DFT results

When a freestanding (011)-oriented Hf0.5Zr0.5O2 thin film 8 cation layers thick, cut from the ferroelectric orthorhombic Pca2_1 phase (spontaneous polarization along c, Hf/Zr/Hf/Zr plane sequence, top and bottom surfaces each with 1 NH3 added per 37 Å²) is calculated with r2SCAN+rVV10 (remark: not checked against measurements), the energy of the crystal that it was cut from relative to the bulk monoclinic (P21/c) phase is 38.7 meV per cation.
We ran binary-encounter-Bethe (BEB) theory on Hartree-Fock orbitals with an ωB97M-V threshold on gaseous BH(OtBu) (name: (tert-butoxo)hydridoboron) (remark: not checked against measurements) and found that its electron-impact ionization rate coefficient (Maxwellian electrons, kT = 2 eV) is 4.5e-16 m³/s, its electron-impact ionization rate coefficient (Maxwellian electrons, kT = 3 eV) is 2.7e-15 m³/s, its electron-impact ionization rate coefficient (Maxwellian electrons, kT = 5 eV) is 1.6e-14 m³/s and its electron-impact ionization rate coefficient (Maxwellian electrons, kT = 10 eV) is 8.7e-14 m³/s.
When the reaction [C6H17N2Si]* + HfCl4 → Cl* + [C6H17N2Si]HfCl3* at a full inhibitor layer of bis(dimethylamino)dimethylsilane (bound by SiMe2(NMe2)2 → SiC6H17N2* + ½ H2; 1.9 per nm²) on clean Ru(0001) (1.57 nm² supercell, gas pressure 10 Pa) is calculated with transition-state theory on r2SCAN+rVV10 (remark: not checked against measurements; from a constrained structure, not a true saddle; the constraint may raise the top; the product can fall back, so it assumes a further step that takes 1 s; with estimated vibrations), the log10 of the net rate per site in s⁻¹, ignoring competing reactions (150 °C) is -5.6, the log10 of the net rate per site in s⁻¹, ignoring competing reactions (250 °C) is -7.0 and the log10 of the net rate per site in s⁻¹, ignoring competing reactions (350 °C) is -8.0.
When interstitial C next to interstitial F in diamond cubic Si [Fd-3m] (charge -1, atom: C with 3 Si at 1.76 to 1.82 Å, part of the defect) is calculated with r2SCAN ΔSCF (remark: such values missed their lab check; one k-point can split like atoms by about 0.3 eV), the core-level C 1s binding-energy shift (relative to C on Si's site at charge 0) is -2.89 eV, the initial-state part of the C 1s shift (relative to C on Si's site at charge 0) is -2.90 eV and the final-state (screening) part of the C 1s shift (relative to C on Si's site at charge 0) is 0.01 eV.
When the reaction C4H9O2* + H2O → C4H10O2 + OH* at a full inhibitor layer of butanal (bound by butanal + H* → C4H9O*; 3.0 per nm²) on hydroxylated monoclinic ZrO2(-111) facet bearing 4.5 bridging OH groups per square nanometer (in-plane cell area 1.33 nm²) is calculated with r2SCAN+rVV10 (remark: this method missed its lab check on layers' densities and losses; a higher saddle may lie on the way), the activation barrier (from the adsorbed state) is 1.29 eV and the transition-state energy (relative to the separated reactants) is -0.03 eV.
We ran HSE06 on monoclinic (P21/c) Hf0.5Zr0.5O2 with Al on 12.5% of the cation sites and Nb on 12.5% of the cation sites (stress-free, one quasi-random Hf12Zr12Al4Nb4O64 cell) and found that its mean static permittivity (at fixed strain) is 19.5, its lowest principal static permittivity (at fixed strain) is 16.2, its middle principal static permittivity (at fixed strain) is 20.1 and its highest principal static permittivity (at fixed strain) is 22.2.
We ran r2SCAN+rVV10 on OH on the siloxane-terminated α-quartz SiO2(0001) surface (0.70 intact molecules per nm²) (remark: a bond of the surface opens) and found that its deformation energy of the surface is 6.02 eV, its deformation energy of the adsorbate is 0.01 eV, its interaction energy of the deformed adsorbate and surface is -7.03 eV, its nonlocal dispersion term of the adsorption energy is -0.02 eV, its zero-point energy change on adsorption is 0.15 eV and its highest harmonic wavenumber of the adsorbate is 3887 cm-1.
We ran LAK with a full core hole on r2SCAN geometries on an O atom (neighbours Ga at 1.86 Å (which has 4 O), Zn at 2.02 Å (4 O), In at 2.19 Å (5 O), In at 2.26 Å (6 O); 2.57 Å from the defect) at an O vacancy (charge 0; the missing O was bonded to 2 In, 1 Ga and 1 Zn; nearest metals In at 2.1 Å, Zn at 2.2 Å, In at 2.3 Å, Ga at 2.4 Å and Zn at 3.3 Å) in amorphous InGaZnO4 (1 eV smearing, energy calibration from the experimental ZnO peak position) (remark: not checked against measurements; a learned potential made the glass) and found that its peak cross-section of the O K-edge absorption (1st of 3 peaks) is 0.94 Mb, its peak cross-section of the O K-edge absorption (2nd of 3 peaks) is 1.01 Mb and its peak cross-section of the O K-edge absorption (3rd of 3 peaks) is 0.64 Mb.
We ran PBEsol on HSE06 geometries on C on Al's site next to a vacancy of Al in alpha-Al2O3 [R-3c] (charge 0, spin 1, about C1 symmetry) (remark: the ground state is unsure) and found that its net spin on all the Al atoms is -0.01 electrons, its net spin on all the C atoms is 0.00 electrons and its net spin on all the O atoms is 2.01 electrons.
When an O atom (neighbours Ga at 1.79 Å (which has 4 O), Ga at 1.82 Å (4 O); 3.7 Å from the defect) at an O vacancy (charge +2; the missing O was bonded to 4 Ga; nearest metals Ga at 2.2 Å, Ga at 2.2 Å, Ga at 2.5 Å, Ga at 2.7 Å and Ga at 3.5 Å) in amorphous In-Ga-O with In:Ga = 1:5 is calculated with HSE06 ΔSCF on r2SCAN geometries (remark: not checked against measurements; a learned potential made the glass; without the cell's charged background, about 0.2 eV higher per unit of positive charge), the core-level O 1s binding-energy shift (relative to its element's mean in the defect-free film) is -0.92 eV.
When the gas-phase reaction TeMeCl → TeCl + Me is calculated with CCSD(T)//PBE0-D3(BJ) (remark: spin-orbit coupling is treated only roughly), the bond dissociation enthalpy at 298 K is 220.9 kJ/mol.
We ran r2SCAN+rVV10 on Y/F co-doped HfO2 (antipolar o-phase, Pbca, 3.12% Y on cation sites, 1.56% F on anion sites) (zero pressure, one Hf31YO63F SQS) (remark: not checked against measurements) and found that its energy relative to the polar Pca21 phase is -18.2 meV per formula unit.
When the gas-phase electron-impact dissociative ionization e + AlCl(OSiH3) → AlCl⁺ + SiH3O + 2e is calculated with r2SCAN-D4//ωB97X-D3(BJ) (remark: not checked against measurements), the thermochemical threshold energy at 0 K is 12.80 eV.
When free-standing hexagonal BN monolayer with one B atom replaced by W is calculated with dielectric-dependent range-separated hybrid r2SCAN (remark: such values missed their lab check), the transition level above valence band (+2/+1) is -0.12 eV, the transition level relative to the vacuum level (+2/+1) is -7.96 eV, the transition level above valence band (+1/0) is 2.51 eV, the transition level relative to the vacuum level (+1/0) is -5.34 eV, the transition level above valence band (0/-1) is 6.29 eV and the transition level relative to the vacuum level (0/-1) is -1.56 eV.
When a Se atom (bonded to 2 H, and to Ni of the surface) of intact adsorbed H2Se on bare NiAl(110) (coverage 1.08 per nm²) is calculated with r2SCAN ΔSCF on r2SCAN+rVV10 geometries (remark: its lab check passed, but had no case like this; its calibration, in a metal, may not carry over; at best metastable, as a reacted form is lower), the core-level Se 3d5/2 binding energy (from the Fermi level, calibrated to one measured line) is 56.25 eV.
We ran PBE0-D3(BJ) on the gas-phase reaction BiH2(NEtMe) → BiH2 + NEtMe and found that its Bi-N distance to the leaving ligand in the reactant is 2.153 Å, its total Wiberg-Mayer bond order to the leaving ligand is 0.86, its relaxed force constant of the bond that breaks is 205 N/m, its Bader charge on the leaving ligand in the reactant is -0.45 e and its electronic dissociation energy to unrelaxed fragments is 180 kJ/mol.